DFT results

Formula; Symmetry; System; Theory; Result
Hf2Ge; I4/mcm; -1% uniaxial strain along [110]; LDA; "density of states within about 0.2 eV of the Fermi level 0.410 states/eV per atom; energy relative to the unstrained cell 1.357 meV/atom; uniaxial stress, positive in tension -2.293 GPa"
monoclinic ordered PtGe0.5Si0.5; #8; -; mBEEF; density of states within about 0.2 eV of the Fermi level 0.304 states/eV per atom
MgAsTe; Pmn21; -; HSE06; density of states within about 0.2 eV of the Fermi level 0.325 states/eV per atom
orthorhombic Ir1 Pt1 Si2; #31; -; AM05; density of states within about 0.2 eV of the Fermi level 0.133 states/eV per atom
orthorhombic ordered Ba0.5Sr0.5Sc2InGa; #38; -; GGA-PBEsol; "density of states within about 0.2 eV of the Fermi level 1.203 states/eV per atom; shear modulus (Hill average) 22.18 GPa; Young's modulus (Hill average) 57.58 GPa; Poisson's ratio (Hill average) 0.298; longitudinal speed of sound in a polycrystal 4.028 km/s; transverse speed of sound in a polycrystal 2.161 km/s"
tetragonal Rh4 Ru1 Ti5; #123; -; LDA (VWN); density of states within about 0.2 eV of the Fermi level 1.217 states/eV per atom
hexagonal magnesium germanide; #189; -; LDA; density of states within about 0.2 eV of the Fermi level 0.235 states/eV per atom
Ca2RhCuGa; Imm2; at 1.5 GPa; GGA-PBEsol; density of states within about 0.2 eV of the Fermi level 0.511 states/eV per atom
Nb2VB4; Immm; -; HSEsol; density of states within about 0.2 eV of the Fermi level 0.276 states/eV per atom
orthorhombic Fe1 La1 Sr1; #63; -; r²SCAN; "density of states within about 0.2 eV of the Fermi level 0.981 states/eV per atom; spin polarisation near the Fermi level -27.82 %; largest spin moment on one atom 2.732 μB"
hexagonal iron monosilicide; #191; -; r2SCAN+rVV10; "density of states within about 0.2 eV of the Fermi level 0.522 states/eV per atom; largest spin moment on one atom 1.543 μB"
hexagonal Ge1 Mn2; #194; -; HSE06; "density of states within about 0.2 eV of the Fermi level 0.613 states/eV per atom; spin polarisation near the Fermi level -52.81 %; largest spin moment on one atom 4.261 μB"